Compound; Symmetry; Theory; Result
RbFeTc2O8; P-3m1; r²SCAN; ⟨μ_spin(Fe)⟩ including induced moments 2.99 μ_B
lanthanum nickel osmium oxide (La2NiOsO6); R-3; r²SCAN; "⟨μ_spin(Ni)⟩ including induced moments 1.82 μ_B; ⟨μ_spin(Os)⟩ including induced moments 1.81 μ_B"
lithium manganese fluoride (LiMnF4); P21/c; r2SCAN+U; ⟨μ_spin(Mn)⟩ including induced moments 4 μ_B
magnesium manganese gallium nitride (Mg2MnGaN4); Pmn21; r²SCAN; ⟨μ_spin(Mn)⟩ including induced moments 2 μ_B